First-principles data

Formula & Space group & Case & Method & Remark & Formation energy [eV] \\
\hline
Hf$_2$Pd & Fd$\bar{3}$m & neutral interstitial Pd (Pd$_{i}$), hafnium-rich, 24 atoms/cell & DFT-r2SCAN & - & 1.8 \\
InAl$_3$As$_2$Sb$_2$ & Cmm2 & neutral vacancy on the In sublattice (V$_{In}$), 32-atom supercell, referenced to the pure elements & DFT-r2SCAN & - & 3.0 \\
Mg$_3$Cd$_3$S$_5$Se & Pm & neutral vacancy on the Mg sublattice (V$_{Mg}$) (site 1 of 3), 24-atom supercell, referenced to the pure elements & PET-OMat-S (machine-learned potential) & doubtful: this method may have relaxed the cell to another structure than the given one & 4.5 \\
Ga$_5$AlAs$_3$Sb$_3$ & Pm & neutral vacancy on the Ga sublattice (V$_{Ga}$) (site 2 of 5), 24-atom supercell, referenced to the pure elements & SOGGA & doubtful: it includes the strain energy of another functional's geometry & 2.1 \\
Ti$_4$CrCN$_4$ & C2/m & neutral vacancy on the Ti sublattice (V$_{Ti}$) (next to 1 C and 5 N), 30-atom supercell, referenced to the pure elements & DFT-r2SCAN & not the ground state & 3.9 \\
MgPt$_6$Bi & P4/mmm & neutral Bi antisite on the Pt site (Bi$_{Pt}$) (next to 4 Bi and 8 Pt), 32-atom supercell, referenced to the pure elements & DFT-PBEsol & - & 2.6 \\
CaRuFeP$_2$ & I$\bar{4}$m2 & neutral vacancy on the P sublattice (V$_{P}$), 25-atom supercell, referenced to the pure elements & DFT-PBEsol & - & 4.5 \\
Y$_2$CoNiB$_2$N$_2$ & P$\bar{4}$m2 & neutral B antisite on the N site (B$_{N}$), 32-atom supercell, referenced to the pure elements & DFT-r2SCAN & - & 3.7 \\
Ag5Al & P4/mmm & neutral Ag vacancy (site 3 of 3), 24-atom cell, Ag-rich & DFT-PBEsol & - & 1.0 \\
Au4GeP10 & R3m & neutral P-on-Au antisite (4-fold site), 30-atom cell, from the pure elements & DFT-r2SCAN & - & 3.5 \\
BaCa2LaNi & P4/mmm & neutral Ni vacancy, 30-atom cell, from the pure elements & DFT-PBEsol & - & 0.5 \\
InGaPSb & Pmm2 & neutral In antisite on the Sb site (In$_{Sb}$) (next to 4 In), 32-atom supercell, referenced to the pure elements & SevenNet-0+D3(BJ) (machine-learned potential) & - & 0.6 \\
MgTi3C & Pm-3m & neutral Mg-on-Ti antisite, 40-atom cell, from the pure elements & BLYP & doubtful: it includes the strain energy of another functional's geometry & 1.2 \\
hafnium ditelluride (HfTe$_2$) & P$\bar{3}$m1 & neutral interstitial F (F$_{i}$), biaxially strained by -2.4% in the (0001) plane, supercell of 27 atoms, hafnium-rich & PET-MAD-S 1.6 (machine-learned potential) & doubtful: it includes the strain energy of another functional's geometry & -1.9 \\
Cd$_2$Hg$_2$SeTe$_3$ & Amm2 & neutral Se antisite on the Hg site (Se$_{Hg}$), 32-atom supercell, referenced to the pure elements & DFT-HSE06 & doubtful: it includes the strain energy of another functional's geometry & 1.8 \\
Hf$_3$Zr$_2$Se$_6$Te$_4$ & P3m1 & neutral Se antisite on the Te site (Se$_{Te}$) (site 1 of 4), 45-atom supercell, referenced to the pure elements & r²SCAN+D3(BJ)+SOC & doubtful: it includes the strain energy of another functional's geometry & -0.9 \\